Calculated properties

ZrTeS₄ (P2/m, No. 10)
functional: r2SCAN+rVV10
formation energy: -0.85 eV per atom